DFT results

## Cd₂Mg₃S₂Te₃ in #160
HSE06 results
remark: without LO-TO splitting
ω_max(Γ): 312 cm-1